Formula, Space group, Theory, Result
Ca2Ti3O8, C2/m, r²SCAN, stiffness coefficient c11 211 GPa; stiffness coefficient c12 65.3 GPa; stiffness coefficient c13 94.1 GPa; stiffness coefficient c22 254 GPa; stiffness coefficient c23 127 GPa; stiffness coefficient c33 248 GPa
Pu2ICl3, C2/m, r²SCAN+rVV10, volume per atom 33.6 Å³ per atom